We ran r2SCAN on Si diffusion along the W Σ13(431)[-111] symmetric tilt GB (bcc) (remark: this method missed its lab check) and found that its energy of the substitutional Si above the most stable state of Si there is 0.00 eV, its energy of the pair of substitutional Si and a vacancy on W sites above the most stable state of Si there is 1.69 eV and its energy of the Si interstitial or interstitialcy above the most stable state of Si there is 0.64 eV.
When Si diffusion along the Σ5(210)[001] symmetric tilt GB in bcc Mo is calculated with RPBE (remark: the same calculation in r2SCAN missed its lab check), the energy of the substitutional Si above the most stable state of Si there is 0.00 eV, the energy of the pair of substitutional Si and a vacancy on Mo sites above the most stable state of Si there is 1.10 eV and the energy of the Si interstitial or interstitialcy above the most stable state of Si there is 1.53 eV.